Simulation summary

At the PBEsol level, intermetallic V2Cr3 (I4/mmm, tetragonal) ((001) in-plane biaxial strain of -1%) shows a DOS near EF (about ±0.2 eV) of 0.629 states/eV per atom, a strain energy of 4.109 meV/atom and an average in-plane stress (tensile positive) of -5.328 GPa.